| Formula | Space group | Theory | Remark | ΔHf [eV per atom] | observed |
|---|---|---|---|---|---|
| Zn2PdHf | #216 | LDA | - | -0.44 | - |
| Cr3Si-type PtNb3 | - | MS0 | - | -0.50 | - |
| GaZn2AgTe4 | #121 | HSE06 | - | -0.51 | - |
| Cu3AsSe4 | I-42m | r²SCAN | - | -0.20 | formation enthalpy = -157.2 kJ/mol (298 K, EMF) |
| B3AlP2Sb2 | #156 | r²SCAN | - | 0.04 | - |
| Nb2Cr3Mo | R-3m | r²SCAN | - | 0.16 | - |
| YGe2TaO8 | I-4 | r2SCAN+D3(BJ)-ATM | - | -2.66 | - |
| GaAl2BN4 | I-4 | GGA-PBEsol | - | -1.07 | - |
| TlAu2Y | #225 | r²SCAN | - | -0.62 | - |
| AlInZn2Pd2Ti2 | #115 | optB88-vdW | doubtful: it includes the strain energy of another functional's geometry | -0.42 | - |
| SnCdAgCuSSe3 | #1 | HSE06 | - | -0.48 | - |
| MoVSe3Te | #156 | rVV10 | - | -0.50 | - |